Computed values

compound; symmetry; case; functional; remark; atomic volume [Å³ per atom]
monoclinic AuAlS₂; P2/c; +1.5% uniaxial strain along [001]; PBEsol; -; 18.6
pyrochlore Lu2Zr2O7; Fd-3m; -; PBEsol; -; 12.6
cubic CaCu₅; F4̄3m; -; r2SCAN; -; 14.3
rhombohedral Zr₃S₂Se₄; R3; -2% uniaxial strain along [0001]; rVV10; -; 24.7
tetragonal SrMgZnGa₂; I4̄m2; +0.75% biaxial strain in the (110) plane; HSE06; -; 22.7
BaMg2O3; Immm; -0.8% biaxial strain in the (100) plane; PBEsol; -; 13.0
Cu3Au-type Mn₃Ge; -; +2% biaxial strain in the (001) plane; mBEEF; doubtful: the cell isn't fully relaxed; 12.3
trigonal SrRuIrS₆; P312; -; PBEsol; -; 19.2
rhombohedral Sc₂Co₃Pt; R3̄m; -; PBEsol; -; 14.1
hexagonal Sc₄InGaC₂; P6̄m2; -; SevenNet-l3i5 (machine-learned potential); -; 18.1
tetragonal Sc₃Co₂Ga; P4/mmm; -2.4% uniaxial strain along [001]; PBEsol; -; 15.7
SnPb2SSe2; P-3m1; -; PBEsol; -; 26.8
tetragonal ordered In₀.₅Ga₀.₅Te; P4/mmm; at 1.5 GPa; MACE-MPA-0 (machine-learned potential); -; 27.6
Ga4TeSeS2; Cm; +2% biaxial strain in the (100) plane; r²SCAN+D3(BJ); -; 25.6
LaPtP; I41md; -; r2SCAN; -; 21.2
rhombohedral CdInAsS; R3m; -; MACE-MPA-0 (machine-learned potential); -; 28.1